{"formula": "Mg solute at the Σ7(21-30)[0001] STGB in hcp Ru", "case": "one solute atom per 0.61 nm²", "xc": "RPBE", "remark": "the same calculation in r2SCAN missed its lab check", "segregation energy from a substitutional site in bulk Ru (negative if bound) (most stable site) [eV]": -1.58}
{"formula": "Si at the coincidence interface of Ru(0001) with β-Si3N4(0001)", "case": "substituting for Ru 3.1 Å from the interface plane, one solute atom per 1.58 nm², matched at 25:3 surface cells, rotated by 30°, Si3N4 strained by 2.6% and 2.6%", "xc": "r2SCAN meta-GGA", "remark": "not checked against measurements; an idealized interface, with no sites tried inside the Si3N4", "segregation energy from a substitutional site in bulk Ru (negative if bound) [eV]": -0.15}
{"formula": "zinc at the coincidence-lattice interface of ruthenium (0001) with the nitrogen-terminated (111) face of TiN", "case": "substituting for Ru 0.8 Å from the interface plane, one solute atom per 1.01 nm², matched at 16:13 surface cells, rotated by 13.9°, TiN strained by 0.3% and 0.3%", "xc": "r2SCAN meta-GGA", "remark": "not checked against measurements; an idealized interface, with no sites tried inside the TiN", "segregation energy from a substitutional site in bulk Ru (negative if bound) [eV]": -0.88}
{"formula": "Si at the coincidence interface of Ru(0001) with N-terminated wurtzite AlN(000-1)", "case": "one solute atom per 0.76 nm², matched at 4:3 surface cells, rotated by 30°, AlN strained by 0.5% and 0.5%", "xc": "RPBE", "remark": "not checked against measurements; an idealized interface, with no sites tried inside the AlN", "segregation energy from a substitutional site in bulk Ru (negative if bound) (most stable site) [eV]": -0.83}
{"formula": "Si at the coincidence interface of Ru(0001) with bcc Ta(110)", "case": "substituting on the most open Ru site, one solute atom per 0.76 nm², matched at 6:5 surface cells, rotated by 19.5°, Ta strained by 0.2% and -1.8%", "xc": "r2SCAN meta-GGA", "remark": "not checked against measurements; an idealized interface, with no sites tried inside the Ta", "segregation energy from a substitutional site in bulk Ru (negative if bound) [eV]": -0.43}
{"formula": "P at the coincidence interface of Ru(0001) with Ta-terminated WC-type TaN(0001)", "case": "substituting on the most open Ru site, one solute atom per 1.01 nm², matched at 16:13 surface cells, rotated by 13.9°, TaN strained by 2.2% and 2.2%", "xc": "r2SCAN meta-GGA", "remark": "not checked against measurements; an idealized interface, with no sites tried inside the TaN", "segregation energy from a substitutional site in bulk Ru (negative if bound) [eV]": -0.69}